FeSb3SeTe3Y8 in R-3m was studied in DFT (PBEsol), where its enthalpy of formation equals -1.1 eV atom⁻¹.
Ag2CuPd6V3 in Cmmm was studied in DFT (r2SCAN), where its enthalpy of formation equals -0.2 eV atom⁻¹.
Within DFT-LDA, CaP2Zr in R3m (remark: doubtful: it includes the strain energy of another functional's geometry) is found to have an enthalpy of formation of -1.3 eV atom⁻¹.
Al2BaMgSi in Imm2 was studied in r²SCAN+D3(BJ) (remark: doubtful: it includes the strain energy of another functional's geometry), where its enthalpy of formation equals -0.3 eV atom⁻¹.
Within vdW-DF2, PtRu2Ti3 in P4/mmm (remark: doubtful: it includes the strain energy of another functional's geometry) is found to have an enthalpy of formation of -0.7 eV atom⁻¹.
Experimentally, NO2Tl (cubic, Pm-3m) has a formation enthalpy of -142 kJ/mol (298 K). Within DFT-LDA, NO2Tl in P3_121 (remark: doubtful: it includes the strain energy of another functional's geometry) is found to have an enthalpy of formation of -0.6 eV atom⁻¹.
Within r²SCAN+SOC, CSbTi2 in P6_3/mmc (remark: doubtful: it includes the strain energy of another functional's geometry) is found to have an enthalpy of formation of -0.8 eV atom⁻¹.
Mo3ReS10W in Cm was studied in r²SCAN+D3(BJ)-ATM, where its enthalpy of formation equals -0.9 eV atom⁻¹.